Simulation summary

tetragonal Y<sub>2</sub>MgRu<sub>2</sub> (No. 127); r²SCAN; 4d-projected local density of states at the Fermi level per eV per yttrium atom: 0.30; 4d-projected local density of states at the Fermi level per eV per ruthenium atom: 1.20
monoclinic Sr<sub>5</sub>P<sub>8</sub> (No. 12); GW (G₀W₀@r2SCAN); calculated direct band gap: 2.17 eV; quasi-particle pole strength at the valence band top: 0.75; Z factor at the conduction band edge: 0.77; bandgap calculated with spin–orbit coupling (SOC): 2.10 eV; calculated minimum direct band gap with spin-orbit coupling: 2.17 eV
tetragonal SrNiGaGe<sub>2</sub> (No. 119); r²SCAN; mean atoms-in-molecules (AIM) basin volume for Sr: 18.0 Å3; mean atoms-in-molecules (AIM) basin volume for Ni: 16.0 Å3; mean atoms-in-molecules (AIM) basin volume for Ga: 16.4 Å3; mean atoms-in-molecules (AIM) basin volume for Ge: 21.9 Å3
trigonal CsAgGa<sub>2</sub>Br<sub>8</sub> (No. 147); r2SCAN+rVV10; V/N: 31 Å³ per atom
rhombohedral La<sub>8</sub>As<sub>3</sub>P<sub>3</sub>N (No. 166); r2SCAN+rVV10; magnetic moment: 0.1 μ_B/atom
tetragonal LiMgPS<sub>4</sub> (No. 82); r²SCAN; electron DOS effective mass: 0.93 m_0; effective density of states in the conduction band at 300 K: 2.3e+19 per cm³; energy offset of the second conduction band from the first: 1.26 eV; valence-band hole effective mass: 1.9 m_0; m<sub>dh</sub>*: 3.1 m_0; effective density of states in the valence band at 300 K: 1.4e+20 per cm³
orthorhombic NbW<sub>6</sub>Mo (No. 65); r²SCAN; interband ε<sub>2</sub> at 3 eV: 21; interband ε<sub>2</sub> at 5 eV: 22
tetragonal RbCoOsP<sub>2</sub> (No. 119); r²SCAN; density of states at the Fermi level: 0.31 per eV per atom
LiScSi<sub>2</sub>O<sub>6</sub> pyroxene (No. 15); r²SCAN; elastic stiffness constant C<sub>44</sub>: 74.6 GPa; elastic stiffness constant C<sub>55</sub>: 64.6 GPa; elastic stiffness constant C<sub>66</sub>: 84.9 GPa; elastic stiffness constant C<sub>15</sub>: 17.8 GPa; elastic stiffness constant C<sub>25</sub>: 7.8 GPa; elastic stiffness constant C<sub>35</sub>: -2.3 GPa
monoclinic La<sub>3</sub>NiAu (No. 12); r²SCAN; resistivity–mean free path product along the worst axis: 38.9 ×10⁻¹⁶ Ω m²; spin polarisation of the current: -13 %
tetragonal Tl<sub>2</sub>SeBr<sub>4</sub>Cl<sub>2</sub> (No. 139); r2SCAN+rVV10; V/N: 29 Å³ per atom
monoclinic Ni<sub>2</sub>CoBr<sub>6</sub> (No. 12); r2SCAN+U+rVV10; shortest Ni–Br bond length: 2.55 angstrom; shortest Co–Br bond length: 2.58 angstrom